Simulation summary

Ba₃Hf₃Al₂O₂ [No. 115] / DFT (PBE) / ΔHf: -0.7 eV/atom